{"compound": "SnNi7", "space_group": "P-6m2", "system": "-3.6% biaxial (0001) strain at constant perpendicular cell length", "method": "r²SCAN", "electronic DOS in a window of about ±0.2 eV centered on the Fermi energy [states/eV per atom]": 1.170, "spin polarisation near the Fermi level [%]": -64.99, "largest single-site spin moment (m_max) [Bohr magnetons]": 0.669, "E(ε) − E(0) [meV atom⁻¹]": 48.65, "mean biaxial stress (tension positive) [GPa]": -20.08}
{"compound": "Li3Ag5", "space_group": "P4/mmm", "method": "GGA-PBEsol", "electronic DOS in a window of about ±0.2 eV centered on the Fermi energy [states/eV per atom]": 0.336}
{"compound": "AgCu3Au3In", "space_group": "P-6m2", "system": "at 6 GPa", "method": "optPBE-vdW", "electronic DOS in a window of about ±0.2 eV centered on the Fermi energy [states/eV per atom]": 0.225}
{"compound": "Sn4C2TeSe", "space_group": "P-6m2", "method": "PBEsol+D3(BJ)", "electronic DOS in a window of about ±0.2 eV centered on the Fermi energy [states/eV per atom]": 0.386}